With PBEsol+DMFT, we obtain for a neutral Li vacancy in LiRuBi2O6 (P21/c) (40-atom cell) (remark: not the ground state) a max. long-lived d moment (PM state) of 2.105 Bohr magnetons and a max. instantaneous d moment of 2.491 Bohr magnetons. With PBEsol+DMFT, we obtain for La₅NiTe₂(010) surface (#55) (6.3-Å-thick slab) a max. long-lived d moment (PM state) of 0.065 Bohr magnetons, a max. instantaneous d moment of 1.045 Bohr magnetons and a mass enhancement m*/m of 1.020. With PBEsol+DMFT, we obtain for CN₂VW₂ (#156) a max. long-lived d moment (PM state) of 0.086 Bohr magnetons and a max. instantaneous d moment of 1.723 Bohr magnetons. With PBEsol+DMFT, we obtain for a tellurium-for-bromine substitution (Te_Br) in Br₂H₄MnO₂ (#12) (on 1 of 8 sublattice sites) (remark: not the ground state) a max. long-lived d moment (PM state) of 4.861 Bohr magnetons and a max. instantaneous d moment of 4.875 Bohr magnetons. With PBEsol+DMFT, we obtain for CoHfMnNb (#216) a max. long-lived d moment (PM state) of 0.639 Bohr magnetons and a max. instantaneous d moment of 1.824 Bohr magnetons. With PBEsol+DMFT, we obtain for Co₂CuHf₄Rh (#123) a max. long-lived d moment (PM state) of 0.606 Bohr magnetons, a max. instantaneous d moment of 1.542 Bohr magnetons and a mass enhancement m*/m of 1.484. With PBEsol+DMFT, we obtain for a neutral native chlorine interstitial (Clᵢ) in Cl₄Mn (#15) (30-atom supercell) a max. long-lived d moment (PM state) of 4.049 Bohr magnetons and a max. instantaneous d moment of 4.148 Bohr magnetons. Calculations on N substituting for O (next to 2 Ir and 1 Ni) in IrNiO4 (I41md) (1 in 16) with PBEsol+DMFT yield a max. long-lived d moment (PM state) of 0.758 Bohr magnetons and a max. instantaneous d moment of 1.389 Bohr magnetons. With PBEsol+DMFT, we obtain for CoFeNiPt (#10) a max. long-lived d moment (PM state) of 2.504 Bohr magnetons and a max. instantaneous d moment of 2.755 Bohr magnetons. Calculations on Ti6CoSe2 (P31m) with PBEsol+DMFT yield a max. long-lived d moment (PM state) of 0.161 Bohr magnetons and a max. instantaneous d moment of 1.651 Bohr magnetons. With PBEsol+DMFT, we obtain for the (100) surface of LaFe2AlO6 (Imm2) (11.1 Å film) a max. long-lived d moment (PM state) of 4.691 Bohr magnetons and a max. instantaneous d moment of 4.720 Bohr magnetons. Calculations on a gold-for-nickel substitution (Au_Ni) in CrMn₂Ni (#225) (on 1 of 8 sublattice sites) with PBEsol+DMFT yield a max. long-lived d moment (PM state) of 2.153 Bohr magnetons and a max. instantaneous d moment of 2.818 Bohr magnetons. Calculations on AuPd₅ (#123) with PBEsol+DMFT yield a max. long-lived d moment (PM state) of 0.154 Bohr magnetons, a max. instantaneous d moment of 0.740 Bohr magnetons and a mass enhancement m*/m of 1.269. Calculations on Al₄Ge₂NiSc₂(001) surface (#139) (9.3-Å-thick slab) with PBEsol+DMFT yield a max. long-lived d moment (PM state) of 0.024 Bohr magnetons, a max. instantaneous d moment of 0.941 Bohr magnetons and a mass enhancement m*/m of 1.011. With PBEsol+DMFT, we obtain for Al₄HfTi₂ (#139) a max. long-lived d moment (PM state) of 0.256 Bohr magnetons, a max. instantaneous d moment of 1.663 Bohr magnetons and a mass enhancement m*/m of 1.177. Calculations on FeW15B8 (Imm2) with PBEsol+DMFT yield a max. long-lived d moment (PM state) of 0.909 Bohr magnetons and a max. instantaneous d moment of 1.993 Bohr magnetons. With PBEsol+DMFT, we obtain for CsFeS2O8 (P-3) (remark: not the ground state) a max. long-lived d moment (PM state) of 4.727 Bohr magnetons and a max. instantaneous d moment of 4.752 Bohr magnetons. Calculations on a chromium-for-copper substitution (Cr_Cu) in delafossite CuLaO₂ (on 1 of 8 sublattice sites) with PBEsol+DMFT yield a max. long-lived d moment (PM state) of 4.670 Bohr magnetons and a max. instantaneous d moment of 4.706 Bohr magnetons. With PBEsol+DMFT, we obtain for rock-salt NbC (Fm-3m) a max. long-lived d moment (PM state) of 0.060 Bohr magnetons, a max. instantaneous d moment of 1.654 Bohr magnetons and a mass enhancement m*/m of 1.058. Calculations on O₄TiV(001) surface (#12) (6.2-Å-thick slab) with PBEsol+DMFT yield a max. long-lived d moment (PM state) of 1.014 Bohr magnetons and a max. instantaneous d moment of 1.650 Bohr magnetons. Calculations on an antimony-for-iron substitution (Sb_Fe) in cubic perovskite BaFeO₃ (on 1 of 7 sublattice sites) with PBEsol+DMFT yield a max. long-lived d moment (PM state) of 3.948 Bohr magnetons and a max. instantaneous d moment of 4.080 Bohr magnetons. With PBEsol+DMFT, we obtain for Cu₂O₃ (#65) a max. long-lived d moment (PM state) of 0.358 Bohr magnetons and a max. instantaneous d moment of 1.027 Bohr magnetons. Calculations on Cr₂NbSSe₅ (#8) with PBEsol+DMFT yield a max. long-lived d moment (PM state) of 2.917 Bohr magnetons and a max. instantaneous d moment of 3.212 Bohr magnetons. With PBEsol+DMFT, we obtain for a niobium-for-zirconium substitution (Nb_Zr) in Ag₃Zr₂ (#139) (on 1 of 10 sublattice sites) a max. long-lived d moment (PM state) of 0.127 Bohr magnetons and a max. instantaneous d moment of 1.789 Bohr magnetons. With PBEsol+DMFT, we obtain for a neutral hafnium vacancy defect (Vac_Hf) in HfPdRhSn (#216) (32-atom supercell) a max. long-lived d moment (PM state) of 0.083 Bohr magnetons and a max. instantaneous d moment of 1.182 Bohr magnetons. With PBEsol+DMFT, we obtain for V2Fe3NiZn6 (I4mm) a max. long-lived d moment (PM state) of 2.133 Bohr magnetons and a max. instantaneous d moment of 2.454 Bohr magnetons. Calculations on Co₂MnNi₄Pt (#115) with PBEsol+DMFT yield a max. long-lived d moment (PM state) of 3.117 Bohr magnetons and a max. instantaneous d moment of 3.396 Bohr magnetons. Calculations on a vanadium-for-silicon substitution in tetragonal S₂Si (on 1 of 8 sublattice sites) with PBEsol+DMFT yield a max. long-lived d moment (PM state) of 1.140 Bohr magnetons and a max. instantaneous d moment of 1.855 Bohr magnetons. With PBEsol+DMFT, we obtain for a bismuth-for-platinum substitution (Bi_Pt) (next to 6 Te) in Pt₃Se₆Te₂V (#164) (on 1 of 9 sublattice sites) a max. long-lived d moment (PM state) of 1.684 Bohr magnetons and a max. instantaneous d moment of 2.295 Bohr magnetons. Calculations on LaCo (P63/mmc) with PBEsol+DMFT yield a max. long-lived d moment (PM state) of 0.431 Bohr magnetons and a max. instantaneous d moment of 1.471 Bohr magnetons. With PBEsol+DMFT, we obtain for Cu3Au-type CrPt₃ a max. long-lived d moment (PM state) of 3.508 Bohr magnetons and a max. instantaneous d moment of 3.756 Bohr magnetons. With PBEsol+DMFT, we obtain for CoFeMnNi (#119) a max. long-lived d moment (PM state) of 1.972 Bohr magnetons and a max. instantaneous d moment of 2.707 Bohr magnetons.